Simulation summary

We ran r²SCAN with semicore states on a Zn atom (bonded to 5 O at 1.93 to 2.30 Å) in amorphous In-Ga-Zn-O (In:Ga:Zn = 2:2:1) (no defects, quench #8) (remark: such values missed their lab check; a learned potential made the glass) and found that its electric quadrupole interaction constant C_Q(⁶⁷Zn) is -26.8 MHz.
When gaseous SnF4(AsH3) is calculated with PBE0-D3(BJ), the dipole moment μ is 5.88 D, the ε_HOMO is -9.47 eV, the calculated E_gap (HOMO-LUMO) is 6.84 eV, the zero point energy is 84.9 kJ mol⁻¹, the S⦵(298 K) is 419 J/(mol K) and the harmonic frequency of the mode with the highest IR intensity is 646 cm-1.
We ran r²SCAN+rVV10//rev-vdW-DF2 on the CO adlayer on the Sc/Si-terminated ScSi(010) surface (c < a < b) (slab cell with a surface area of 1.16 nm²) (remark: not checked against measurements; the surface itself rearranges; at best metastable in rev-vdW-DF2; the program warned about an electronic state; may be far too high, as forms that rebuild the surface were set aside) and found that its ΔE_ads per adsorbate (mean, 14.6 nm^-2, negative = exothermic) is -0.90 eV.
We ran HSE06 ΔSCF on r²SCAN geometries on a vanadium-for-Al substitution in alpha-aluminum(III) oxide (space group R-3c) (charge +2, atom: O with 1 V at 1.77 Å and 3 Al at 1.93 to 2.13 Å, 1.8 Å from the defect) (remark: such values missed their lab check) and found that its O 1s core-level shift relative to the perfect crystal is 1.43 eV.
We ran r²SCAN + T-matrix and Boltzmann transport on a substitutional F atom (FC) in diamond (carbon) (defect charge +2, spin moment 1 μB, 1×10²⁰ defects per cm³, phonon-electron scattering not included) (remark: this method missed its lab check on dopants that give free carriers; leaves out scattering by the defect's spin or reorientation) and found that its lattice thermal conductivity reduction at 300 K is 73 % and its excess thermal resistivity at 300 K is 1.1 m K/kW.
When Cl⁻ formation from gaseous SiOClBr by electron-induced ion-pair dissociation, leaving SiOBr⁺ is calculated with CCSD(T)//ωB97X-D3(BJ) (remark: not checked against measurements), the reaction threshold energy from thermochemistry at 0 K is 9.72 eV.
When the band of the Si-H stretch of SiH2 bonded to two Si (4 modes per cell) at the reacting site before the step H* + H* → H2(g) (with one atom from each of two neighbouring top atoms that aren't dimerised (SiH-H and SiH-H); each site atom also has an outer H) on H:Si(001)-2×1 (2.4 nm² per periodic cell) is calculated with r²SCAN+rVV10 (remark: not checked against measurements; this method's intensities are noisy on Si and Ge, and weak ones by twofold or more), the IIR per cell (E ⊥ surface) is 29 km/mol.
When a freestanding (100)-oriented rutile TiO2 (P42/mnm) film 6 cation layers thick (1:1 replacement of oxygen by NH, 3 per side in a 54 Å² (2×2) cell) is calculated with LDA on r²SCAN+rVV10 geometries (remark: not checked against measurements; these methods wrongly put other TiO2 phases below rutile), the energy relative to the bulk rutile (P42/mnm) phase and free NH3 and H2O at 0 K is 549.6 meV per cation.
We ran optB88-vdW//rev-vdW-DF2 on tungsten(II) iodide (WI2) (space group Cmce) (remark: not checked against measurements) and found that its ΔEf (from solid W and I₂ gas) is -0.49 eV atom⁻¹.
We ran r²SCAN on an extra Sr atom in organosilicate glass (SiCOH) with one methyl group to each Si (charge 0, mean over cells' lowest sites) (remark: this method missed its lab check; the glass is a bond-switching model) and found that its distance between Sr and the closest atom is 2.30 Å.
We ran r²SCAN on an extra Cl atom in amorphous Ta36Si14N50 (in one cell, at the highest saddle of the easiest endless path, with nearby atoms Ta 2.25, N 2.30, Ta 2.31, Ta 2.45, N 2.53, Ta 2.79 Å away, without zero-point energy) (remark: not checked against measurements; for H in metallic glasses such barriers are mostly above the measured ones; a learned potential made the glass) and found that its per-atom permeation barrier relative to gaseous Cl2 is 3.74 eV.
When the reaction O-SiH2(NEt2)* + NH2 → O-SiH(NEt2)* + NH3 (hydrogen abstraction by a radical; following O-H* + SiH2(NEt2)2 → O-SiH2(NEt2)* + HNEt2; the grafted Si is bonded to one O of the surface) on α-cristobalite SiO2(101) with a single-silanol density of 4.9 nm⁻² (A_cell = 1.63 nm²) is calculated with HSE06-D3(BJ)//r²SCAN+rVV10 with a CCSD(T) cluster correction (remark: not checked against measurements; depends by tenths of an eV on whether the radical is hydrogen-bonded; depends on whether the radical takes a hydrogen bond), the E_act (adsorbed reactants → TS) is 0.29 eV, the E(TS) − E(separated reactants) is -0.06 eV, the transition-state energy relative to the adsorbed products is 1.13 eV and the effective activation barrier E_eff (maximum height of any state above any preceding state, desorption included) is 0.53 eV.